| crystal | space group | system | functional | remark | result |
|---|---|---|---|---|---|
| (100)-oriented tetragonal CoTa2 surface | I4/mcm, No. 140 | 6.1 Å film | MACE-MPA-0 (machine-learned potential) | - | γ_surf 2.81 J/m2 |
| trigonal ordered HfS1.6Se0.4 | P3m1, No. 156 | neutral vacancy on the Se sublattice (V_Se) (site 2 of 2), 45-atom cell, from the pure elements | LDA | doubtful: it includes the strain energy of another functional's geometry | formation energy 3.22 eV |
| (110)-oriented tetragonal Pd5Sc4Zr surface | P4/mmm, No. 123 | 4.6 Å film | HSE06 | - | density of states within about 0.2 eV of the Fermi energy 0.683 states/eV per atom |
| hexagonal Al5Co2 | P6_3/mmc, No. 194 | Zn atom occupying a Co lattice site (Zn_Co) (6-fold site), 1 in 8 | AM05 | doubtful: it includes the strain energy of another functional's geometry | substitutional energy 2.64 eV |
| CaSeO4 | Cmce | F substituting for O (site 1 of 3), 1 in 16 | PBEsol | - | computed largest Eg near the Fermi energy 2.753 eV; computed gap between the highest occupied and lowest unoccupied levels 0.583 eV |
| cubic C2N4Si | Pn-3m, No. 224 | Ru atom occupying a Si lattice site (Ru_Si), 1 in 8 | HSE06 | - | substitutional energy 6.35 eV |
| (11-20)-oriented rhombohedral Cd3SeTe4Zn2 surface | R3m, No. 160 | 8.8 Å film | r2SCAN | - | ionisation energy 5.59 eV |
| tetragonal ordered ZnS0.25Te0.75 | I-42m, No. 121 | Cl atom occupying a S lattice site (Cl_S), 1 in 4 | r2SCAN | - | lattice parameter a 5.986 angstrom; cell parameter along the c axis 11.87 angstrom; ⟨dNN⟩ (dopant site, 4-fold coordination) 2.607 angstrom; change in average atomic volume 2.103 % |
| triclinic ordered Pt5Se0.5S3.5 | P1, No. 1 | - | PET-MAD-S 1.6 (machine-learned potential) | - | transverse wave speed cT in a polycrystalline solid 2.270 km/s; Debye temperature (elastic) 293.5 K |
| tetragonal OPRhY | P4/nmm, No. 129 | - | N12 | - | density of states within about 0.2 eV of the Fermi energy 0.538 states/eV per atom |
| orthorhombic Rh2Sn2Sr | Cmme, No. 67 | In atom occupying a Sn lattice site (In_Sn) (5-fold site), 1 in 12 | PBEsol | - | density of states within about 0.4 eV of the Fermi energy 0.543 states/eV per atom |
| Zr8Sn | - | (110) film, about 14 Å thick ({100} on the underlying cubic axes), with Hf for the outermost Zr | r2SCAN | - | workfunction 4.07 eV |
| Ca2IrAgC | P4/mmm | Pt substituting for Ag, 1 in 6 | r2SCAN | - | substitutional energy -0.68 eV |
| (001)-oriented orthorhombic Ag3Au surface | Cmcm, No. 63 | 9.4 Å film | PBEsol | - | density of states within about 0.2 eV of the Fermi energy 0.241 states/eV per atom |
| BaScCuTe2Se | Cmc21 | - | HSE06 | - | computed E_gap 1.01 eV |
| (100)-oriented monoclinic In5MgNi6 surface | C2/m, No. 12 | 19.6 Å film | r2SCAN | - | mean nearest-neighbour (NN) spacing 2.638 angstrom; height difference between the highest and lowest nuclei in the film 18.00 angstrom; min. internuclear distance 2.564 angstrom |
| triclinic Pd5S | P-1, No. 2 | - | LDA | - | density of states within about 0.4 eV of the Fermi energy 0.921 states/eV per atom |
| rhombohedral Bi2Ge2Te5 | R3m, No. 160 | Zn atom occupying a Bi lattice site (Zn_Bi) (site 2 of 2), 1 in 8 | HSE06 | - | computed largest Eg near the Fermi energy 0.583 eV; computed gap between the highest occupied and lowest unoccupied levels 0.000 eV |
| (100)-oriented monoclinic Ni6PtZn2 surface | C2/m, No. 12 | 15.1 Å film | r2SCAN | - | mean nearest-neighbour (NN) spacing 2.450 angstrom; height difference between the highest and lowest nuclei in the film 13.93 angstrom; min. internuclear distance 2.332 angstrom |
| trigonal GeS3Se3Sn2 | P3m1, No. 156 | neutral S antisite on the Ge site (S_Ge), 36-atom cell, from the pure elements | optB88-vdW | - | formation energy 1.25 eV |
| (10-10)-oriented hexagonal Hg2U surface | P6/mmm, No. 191 | 4.4 Å film | HSE06 | - | computed E_gap 0.00 eV |
| beta-SiZr | - | Ni atom occupying a Si lattice site (Ni_Si), 1 in 12 | HSE06 | - | substitutional energy 0.80 eV |
| (001)-oriented tetragonal Ag2Cu3 surface | I4/mmm, No. 139 | 8.7 Å film | HSE06 | - | density of states within about 0.2 eV of the Fermi energy 0.239 states/eV per atom |
| Pd5Cu7 | C2/m | Pt substituting for Pd (next to 10 Cu and 2 Pd), 20% Pt | PBEsol | - | density of states within about 0.4 eV of the Fermi energy 0.589 states/eV per atom |